First-principles data

vanadium carbide V2C (Pbcn), (111) slab by LDA → specific surface energy 3.39 J m-2
Heusler CuAuZn2 (Fm-3m), (110) surface by r2SCAN → specific surface energy 1.10 J m-2
scandium tin nitride Sc4SnN3 (P63/mmc), (10-10) slab by r2SCAN → specific surface energy 1.45 J m-2
Ti15ThSr8Ba8O48 (Imm2), (010) slab by r2SCAN → specific surface energy 1.41 J m-2
L10 ZnPt, (001) slab by r2SCAN → specific surface energy 1.76 J m-2
ordered Ga0.75Al0.25Sb (I-42m), (211) slab by r2SCAN → specific surface energy 0.64 J m-2
Rb3NbTe2Se2 (Fmm2), (113) surface by r2SCAN+rVV10 → specific surface energy 0.31 J m-2
chalcopyrite CdSiSb2, (114) slab by r2SCAN+rVV10 → specific surface energy 0.69 J m-2
CoNiAs2 (P-3m1), (20-21) surface by r2SCAN → specific surface energy 1.01 J m-2
zirconium lead carbide Zr4PbC2 (Cmcm), (001) slab by r2SCAN+rVV10 → specific surface energy 1.81 J m-2
Th2CI3 (C2/m), (40-1) surface by r2SCAN+D4 → specific surface energy 0.14 J m-2
ordered In0.125Al0.875N (Cm), (010) slab by r2SCAN+rVV10 → specific surface energy 3.19 J m-2
Mn-Fe-Al compound Mn2Fe3Al3 (Cm), (31-2) slab by r2SCAN → specific surface energy 1.77 J m-2
holmium rhodium silicide HoRh4Si2 (Pnma), (011) slab by r2SCAN → specific surface energy 1.97 J m-2
In2TeSe2 (Cc), (010) slab by r2SCAN+rVV10 → specific surface energy 0.45 J m-2
thorium indium carbide Th3InC2 (P63/mmc), (0001) slab by r2SCAN → specific surface energy 1.00 J m-2
lithium strontium phosphide LiSrP (P63/mmc), (10-12) slab by r2SCAN+rVV10 → specific surface energy 0.93 J m-2
silver zinc gallium selenide AgZn2GaSe4 (I-42m), (001) slab by r2SCAN+rVV10 → specific surface energy 0.60 J m-2
CIPS (CuInP2S6) (Cc), (023) surface by r2SCAN (remark: may be polar) → specific surface energy 0.29 J m-2
barium lanthanum copper telluride BaLaCuTe3 (Cmcm), (010) slab by r2SCAN → specific surface energy 0.42 J m-2
Re-Pt compound RePt8 (I4/mmm), (301) slab by r2SCAN → specific surface energy 1.77 J m-2
In2MgGeN4 (Pc), (210) slab by r2SCAN+rVV10 → specific surface energy 1.83 J m-2
nickel iridium oxide NiIrO4 (P2/c), (120) slab by r2SCAN (remark: perhaps lowered by a distortion) → specific surface energy 1.18 J m-2
cubic Sn3Y, (111) slab by r2SCAN → specific surface energy 0.44 J m-2
γ-CuTi-type AgZr, (001) slab by r2SCAN → specific surface energy 1.30 J m-2
chalcopyrite GaLiTe2, (110) slab by r2SCAN+rVV10 → specific surface energy 0.43 J m-2
CrGeTe3 (R-3), (0001) surface by r2SCAN+rVV10 → specific surface energy 0.15 J m-2
Fe-Ni compound Fe8Ni (C2/m), (10-1) slab by r2SCAN → specific surface energy 2.68 J m-2
nickel manganese oxide Ni2Mn3O8 (Pmn21), (001) slab by r2SCAN+U+rVV10 (remark: may be polar) → specific surface energy 1.01 J m-2
Lu-Sc-Ru compound LuScRu2 (Fm-3m), (110) slab by r2SCAN → specific surface energy 1.95 J m-2
CsCl-type ZnTi, (110) slab by r2SCAN → specific surface energy 2.08 J m-2
cobalt germanide CoGe2 (Cmce), (210) slab, no spin by r2SCAN → specific surface energy 1.21 J m-2